Within r²SCAN, Zn,O-codoped wurtzite AlN with 4.17% of the cation sites occupied by Zn and 4.17% of the anion sites by O (zero external stress, random alloy modelled by one Al₄₆Zn₂N₄₆O₂ SQS) (remark: the same calculation in r2SCAN+rVV10 missed its lab check) is found to have a high-frequency dielectric constant perpendicular to the c axis of 4.18 and an ε_∞,∥ of 4.37. The etch step *Al + *NH2 + HCl(g) → *Al-Cl + NH3(g) (HCl turning NH2 into NH3) on AlN(0001), with NH2 on three in four of the top Al atoms and NH3 on the rest (1.00 nm² cell) was studied in r²SCAN+rVV10 (remark: not checked against measurements; a higher saddle may lie on the way; a lower path may exist; the polar slab has an unscreened field; the saddle covers only a later part of the step; the saddle may be that of another motion), where its reaction barrier relative to the initial structure of the pathway equals 1.32 eV and its TS energy relative to isolated reactants equals 0.35 eV. the reaction Al(iPr-amd)(C2H5)2* → Al(iPr-amd)(C2H5)* + C2H5* on Al/Ni-terminated NiAl(110) (iPr-amd: N,N'-diisopropylacetamidinate) was studied in optB88-vdW//rev-vdW-DF2 (remark: this method puts whole depositions too far uphill), where its Δ_rE for separately adsorbed species equals -0.30 eV. Within r²SCAN, Hf₀.₅Zr₀.₅O₂ with the monoclinic P21/c structure, Ca acceptors on 6.25% of the cation sublattice, O-site vacancies (3.12%) providing charge compensation (in-plane cell vectors of the polar phase's (001) plane scaled by -2% biaxial strain, own orientation of lowest energy, one special quasi-random Hf₁₅Zr₁₅Ca₂O₆₂ cell) (remark: not checked against measurements) is found to have a pseudocubic short-axis length of 4.955 angstrom, a length of the middle pseudocubic axis of 5.167 angstrom and a largest of the three pseudocubic cell lengths of 5.397 angstrom. Within PBEsol ΔSCF on r²SCAN geometries, interstitial H in bixbyite Sc₂O₃ (charge -1, atom: Sc with 6 O at 2.03 to 2.13 Å, 4.1 Å from the defect) (remark: such values missed their lab check, which had only other elements) is found to have a Sc 2p core-level shift relative to the same site in the perfect crystal of -0.34 eV and a Sc 2p core-level binding energy shift relative to the average over Sc sites in the perfect crystal of -0.27 eV. P21/c ZrO₂ co-doped with 12.5% La and 6.25% Ti on the cation sublattice, charge-compensated by vacancies on 3.12% of O sites (zero external stress, random alloy modelled by one Zr₂₆La₄Ti₂O₆₂ SQS) was studied in GGA-PBEsol, where its one third of the trace of the static dielectric tensor at fixed strain equals 24.1, its minimum principal value of the static relative permittivity tensor at fixed strain equals 19.6, its intermediate principal static κ at fixed strain equals 25.3 and its ε_max^S (static, largest principal value) equals 27.6. Within optB86b-vdW, a bilayer of α-In2Se3 (fourfold side down) on α-In2Se3 (fourfold side up) in AcBbA BaAcB stacking (site order: bottom to top, uppercase = anion) (remark: not checked against measurements; sensitive to the choice of valence shells) is found to have a van der Waals gap (distance between facing atomic planes) of 3.089 angstrom. tetragonal titanium aluminum nitride (TiAlN₂) (space group #141) was studied in r²SCAN, where its average Bader charge of Ti equals 1.82 e, its average Bader charge of Al equals 2.46 e and its average Bader charge of N equals -2.14 e. the aqueous equilibrium [Ni(H2O)6]²⁺ + C8H4O4²⁻ ⇌ [Ni(C8H4O4)(H2O)5] + H2O (ligand, in any protonation state: phthalate) was studied in r²SCAN-D4/SMD//B3LYP-D4 with 12 explicit outer waters (remark: the same calculation in ωB97M-V/SMD missed its lab check; the method's mean absolute error on like measurements is 1.9 log units), where its log K for binding at 25 °C equals 8.2. AbA-BcB-CaC-AbA stacked 4-layer WS₂ (site order: bottom to top, uppercase = anion) was studied in r²SCAN+rVV10 (remark: not checked against measurements), where its E_v(Γ) vs. top-surface vacuum level equals -5.419 eV, its layer 1 contribution to the VBM (layers counted from the bottom) equals 5 %, its layer 2 contribution to the VBM (layers counted from the bottom) equals 29 %, its layer 3 contribution to the VBM (layers counted from the bottom) equals 48 %, its layer 4 contribution to the VBM (layers counted from the bottom) equals 18 % and its K-valley conduction band edge E_c relative to the vacuum level on the upper side equals -4.150 eV. Within r²SCAN with HSE06 band edges, interstitial Au in sinoite (Si₂ON₂) (Δμ_i = 0 for all elements, relative to the elemental phases) (remark: a lower state may be missing; not checked against measurements) is found to have an E_form (E_F at midgap) of 4.12 eV and a q minimizing the formation energy E_f(q) at E_F = E_g/2 above the VBM of 1 e. Within harmonic transition-state theory on r²SCAN+rVV10//rev-vdW-DF2, the reaction Al(CH3CH(CH2)CH3)3* + Co(tmeda)Cl2* → Al(CH3CH(CH2)CH3)3Cl* + Co(tmeda)Cl* on Al/Co-terminated CoAl(110) (tmeda: tetramethylethylenediamine) (remark: the same calculation in rev-vdW-DF2 missed its lab check on barriers; the energy of spin polarization is rev-vdW-DF2's; may be too high, as its change with spin is borrowed; only an estimate, as no saddle converged; the slab's lower magnetic state isn't used) is found to have a log10 of the forward rate constant in s⁻¹ at 200 °C, per site at unit coverages of 9.9, a log10 of the forward rate constant in s⁻¹ at 300 °C, per site at unit coverages of 9.8, a log10 of the forward rate constant in s⁻¹ at 400 °C, per site at unit coverages of 9.7 and a log10 of the site-normalized backward rate constant in s⁻¹ at unit coverages, 300 °C of 6.3. Within harmonic transition-state theory on rev-vdW-DF2, the reaction Ru(cymene)(chd)* → Ru(cyclo[C(C(CH3)2)CHCHC(CH3)CHCH])(chd)* + H* on Ru(0001) precovered with 10.1 H per nm² (1.59 nm² cell, chd: 1,3-cyclohexadiene, cymene: p-cymene) (remark: this method missed its lab check on clean surfaces' barriers; the search may have missed a lower arrangement of the layer; any barrier to entering the layer is left out; may be too fast, as any rise to the separated fragments isn't counted) is found to have a log10 of the reactive sticking probability at 300 °C, assuming no blocking by the layer of 0.0. wurtzite Al₀.₆₇Sc₀.₃₃N with 2.08% Lu on the cation sublattice (zero external stress, random alloy modelled by one Al₃₁Sc₁₆LuN₄₈ SQS) was studied in r²SCAN+rVV10, where its volume per cation equals 23.22 Å^3, its c/a ratio equals 1.526 and its average internal parameter u equals 0.3961. Within GGA-PBEsol, Ti-doped tetragonal Hf₀.₅Zr₀.₅O₂ (P42/nmc) with 9.38% of the cation sites substituted (zero external stress, random alloy modelled by one Zr₁₅Hf₁₄Ti₃O₆₄ SQS) (remark: not checked against measurements) is found to have a pseudocubic short-axis length of 5.039 angstrom, a length of the middle pseudocubic axis of 5.072 angstrom and a largest of the three pseudocubic cell lengths of 5.206 angstrom. A surface Ru atom (bonded to 6 Al and 4 Ru, and to C of the adsorbate; 0.2 Å above the adsorbate-free surface's top heavy atom) beside reacted CF3 (split into CF (on Ru) and 2 × F (on Al and Ru)) on clean RuAl(110) (areal coverage of 1.00 per square nanometer) was studied in PBEsol ΔSCF on r²SCAN+rVV10 geometries (remark: its lab check passed, but had no case like this; other products may be lower), where its Ru 3d5/2 binding energy shift relative to the substrate peak equals 1.12 eV. the reaction CH3N* → CH3* + N* on Si-terminated TiSi(210) (axes b < c < a) was studied in harmonic transition-state theory on optB88-vdW//rev-vdW-DF2 (remark: the same calculation in rev-vdW-DF2 missed its lab check on barriers), where its log₁₀ of the forward rate constant k_f (s⁻¹) at 200 °C equals -3.3, its log₁₀ of the forward rate constant k_f (s⁻¹) at 300 °C equals -0.4, its log₁₀ of the forward rate constant k_f (s⁻¹) at 400 °C equals 1.7 and its log10 of the site-normalized backward rate constant in s⁻¹ at unit coverages, 300 °C equals 0.9. Within RPBE on rescaled r²SCAN geometries, a freestanding 0.61 nm thick membrane with (111) surface orientation, made of cubic cobalt silicide (CoSi₂) (space group #225) (6 atomic layers, Si termination top and bottom, bulk-truncated d_12(Si–Co) = 0.77 Å, ordered Cl adatoms (8.2 nm⁻²) on the top face only) (remark: this method missed its lab check on elements' work functions) is found to have a WF (avg. of top and bottom faces) of 4.83 eV. Within r²SCAN with a full core hole, an O atom (neighbours Zn at 1.83 Å (which has 3 O), Zn at 1.90 Å (4 O), Zn at 1.96 Å (4 O)) in amorphous mixed oxide of indium, gallium and zinc in the atomic proportions 1:3:6 (pristine, quenched model 1, 1 eV broadening, energies calibrated against the measured ZnO peak) (remark: such values missed their lab check; a learned potential made the glass) is found to have an oxygen K-edge XAS onset (0.25 Mb cross-section threshold) of 531.64 eV, an intensity-weighted mean energy of the O K-edge absorption (528–548 eV) of 538.52 eV, an oxygen K-edge absorption peak energy (1st of 3 peaks) of 533.4 eV, an O K-edge XAS peak position (peak 2 of 3) of 537.3 eV and an O K-edge absorption peak energy (3rd of 3 peaks) of 543.9 eV. electron-induced heterolytic cleavage of an isolated N₂F₂ molecule into NF⁺ and NF⁻ ions (parent molecule: difluorodiazene) was studied in CCSD(T)//ωB97X-D3(BJ) (remark: not checked against measurements), where its thermodynamic energy threshold E_thr at 0 K equals 15.93 eV. Within r²SCAN, an O vacancy near the interface of Hf0.5Zr0.5O2/SiO2 on Si(001) (0.1 Å into the amorphous SiO2 from interface 2, the first interface of SiO2 with Hf0.5Zr0.5O2, total charge 0, reaction: the O vacancy + H2 → 2 H on its cations) (remark: one path at one site in one model; only H's modes are counted; not checked against measurements) is found to have a forward-barrier shift from zero-point motion with hydrogen of -0.048 eV, a ZPE(TS) − ZPE(initial state), D isotope of -0.034 eV, a zero-point energy correction to the reverse barrier for hydrogen of -0.037 eV, a ΔZPE‡_rev (D) of -0.026 eV, a zero-point energy of the products minus that of the reactants, with hydrogen of -0.011 eV and a ZPE(final state) − ZPE(initial state), D isotope of -0.008 eV. Within transition-state theory on rev-vdW-DF2//r²SCAN+rVV10, MoO2Cl2 adsorbed on a full inhibitor layer of aniline (bound by aniline + OH* → C6H6N* + H2O; 4.3 per nm²) on OH-terminated amorphous InGaZnO₄ (6.9 OH nm⁻²) (slab cell with a surface area of 1.16 nm²) (remark: not checked against measurements; one patch of a glass that a learned potential made; the slab has a lower form; with estimated vibrations) is found to have a decadic logarithm of the molecular desorption rate constant in s⁻¹ at 250 °C of 13.0. Within binary-encounter-Bethe (BEB) theory on Hartree-Fock orbitals with an ωB97M-V threshold, gaseous S(OH)(OEt) (name: ethoxo(hydroxo)sulfur) (remark: not checked against measurements) is found to have a rate coefficient for ionization by electron impact (Maxwell–Boltzmann distribution, k_BT_e = 2 eV) of 3e-16 m³/s, a rate coefficient for ionization by electron impact (Maxwell–Boltzmann distribution, k_BT_e = 3 eV) of 2.2e-15 m³/s, a rate coefficient for ionization by electron impact (Maxwell–Boltzmann distribution, k_BT_e = 5 eV) of 1.3e-14 m³/s and a rate coefficient for ionization by electron impact (Maxwell–Boltzmann distribution, k_BT_e = 10 eV) of 7.2e-14 m³/s. A surface Co atom (bonded to 9 Co, and to Al of the adsorbate; level with the adsorbate-free surface's top heavy atom; one of 3 alike) beside reacted AlCl3 (split into AlCl (on Co) and 2 × Cl (on Co)) on clean Co(0001) surface (areal coverage of 1.19 per square nanometer) was studied in PBEsol ΔSCF on r²SCAN+rVV10 geometries (remark: its lab check passed, but had no case like this; its calibration, in a metal, may not carry over; other products may be lower; about the mean of a spin-split line), where its Fermi-referenced Co 2p3/2 XPS binding energy calibrated to a single measured peak equals 778.22 eV. Within r²SCAN, rhombohedral aluminum oxide (Al₂O₃) (space group #167) (corundum-type, under pure shear stress along [01-1-1] on (01-12)) is found to have a lowest phonon frequency on a small supercell's q-grid at shear strain γ = 24.5% (zone-center acoustic modes omitted, negative for an unstable mode) of 5.12 THz. Ir(111), with a quarter layer of O in fcc hollows (2×2), after adsorbing 7.9 Cl per nm² (A = 1.02 nm² per surface cell) was studied in r²SCAN+rVV10 (remark: this method missed its lab check on level shifts), where its φ equals 6.11 eV and its ΔΦ relative to the unmodified surface equals 0.35 eV. the heterostructure with two bcc W(110) leads separated by an hcp Ti(0001) spacer 2 atomic layers thick (stacking listed from the bottom, 15:14:15 coincidence supercell, up to 1.3% strain, close-packed rows aligned) was studied in GGA-PBEsol (remark: the same calculation in r2SCAN missed its lab check; an idealized interface; a layer is distorted or partly rebuilt), where its adhesion energy between the titanium layer and the upper tungsten equals 5.42 J/m². the gas-phase dissociation GeH3Ph⁺ → GeH2Ph + H⁺ was studied in ωB97M-V//ωB97X-D3(BJ) (remark: not checked against measurements), where its E_diss at 0 K equals 8.04 eV. Within rev-vdW-DF2, a layer of surface-bound SiH₃ on (131)-oriented C54-TiSi₂ with silicon–titanium termination (unit cell with a < b < c) (lateral cell area: 1.11 nm²) (remark: not checked against measurements; at best metastable in rev-vdW-DF2) is found to have an adlayer formation energy per adsorbate at 7.2/nm², with gaseous SiH₄ and H₂ as reference states of -0.64 eV. Mn adatom on free-standing 1H-WSe₂ monolayer with a WSe_6 vacancy, one W removed with all six nearest Se (adatom at its binding site) was studied in r²SCAN+rVV10 (remark: this method missed its lab check), where its d_⊥ from the sheet mid-plane equals 0.00 angstrom. Within HSE, an O vacancy near the interface of amorphous Al2O3 on amorphous InGa3Zn2O8 (1.9 Å into the amorphous Al2O3 from interface 1, at a site bonded to 2 Al + 1 Ga) (remark: one site in one model; this method missed its lab check) is found to have a Fermi contact coupling of 69Ga at the atom carrying the most spin, charge state +1 of 3218.0 MHz. Within RPBE on rescaled r²SCAN geometries, a freestanding 0.7 nm thick membrane with (110) surface orientation, made of cubic Ta (space group #229) (3 layers of atoms, upper face decorated with ordered oxygen adatoms (6.5 nm⁻²), J ∥ [001], T = 300 K) (remark: not checked against measurements) is found to have a ballistic Landauer conductance per width of 9.60 G₀/nm, an area-normalized ballistic conductance of 1.05 ×10¹⁵ S/m², a (G_bal/A)/(G_bal/A)_bulk of 0.603, a σ/σ_bulk (same constant τ) of 0.440 and a ballistic conductance ratio G/G_clean (same crystallographic direction) of 0.580.